Simulation summary

1. gas-phase reaction SiO → O + Si: RPBE//PBE0-D3(BJ) (remark: not checked against measurements) ΔH_rxn at 298 K 778.1 kJ/mol
2. gas-phase reaction Al(CH3)ClI → Al(CH3)Cl + I: ωB97M(2)//PBE0-D3(BJ) (remark: not checked against measurements) ΔH_rxn at 298 K 349.0 kJ/mol
3. the gas-phase reaction AlH(CH3)F → Al(CH3) + HF: r2SCAN+rVV10//PBE0-D3(BJ) (remark: not checked against measurements) ΔH_rxn at 298 K 320.9 kJ/mol
4. the gas-phase reaction CH3C(O)CHO → CH3CO + HCO: ωB97M(2)//PBE0-D3(BJ) (remark: not checked against measurements) ΔH_rxn at 298 K 301.6 kJ/mol
5. oxidative addition (OA) reaction between gaseous Ru(dmbd)(CO)2 and NH3 that produces gaseous RuH(dmbd)(NH2)(CO)2, dmbd: 2,3-dimethylbutadiene: PW6B95-D3(BJ)//ωB97X-D3(BJ) (ωB97X-V for some structures) (remark: the same calculation in ωB97M-V missed its lab check on transition metals' reaction enthalpies; a species has a lower, rearranged form) heat of reaction ΔH at 298 K 45.0 kJ/mol
6. the gas-phase ligand exchange Ga(CH3)3 + SiH3N(CH3)2 → Ga(N(CH3)2)(CH3)2 + SiH3CH3: ωB97M-V//ωB97X-D3(BJ) (remark: not checked against measurements) heat of reaction ΔH at 298 K -16.5 kJ/mol, molar Gibbs energy change on reaction at 100 °C and a pressure of 1 bar -7.9 kJ/mol, molar Gibbs energy change on reaction at 200 °C and a pressure of 1 bar -6.0 kJ/mol, molar Gibbs energy change on reaction at 300 °C and a pressure of 1 bar -4.1 kJ/mol, molar Gibbs energy change on reaction at 400 °C and a pressure of 1 bar -2.3 kJ/mol
7. gas-phase abstraction reaction of H atoms with WOF4 to give WOF3 and HF: PBE0-D3(BJ)//ωB97X-D3(BJ) (remark: the same calculation in ωB97M-V missed its lab check on transition metals' reaction enthalpies; strong spin-orbit coupling is left out) heat of reaction ΔH at 298 K -23.4 kJ/mol
8. gas-phase reaction RuO4 + Si(OH)(CH3)(OSiH3)2 → RuO3(OSi(CH3)(OSiH3)2)(OH), second reactant: a molecular model of a silanol beside a methyl; surface modeled: a low-k organosilicate: r2SCAN-D4//ωB97X-D3(BJ) (remark: not checked against measurements; a species has a lower, rearranged form) heat of reaction ΔH at 298 K 79.7 kJ/mol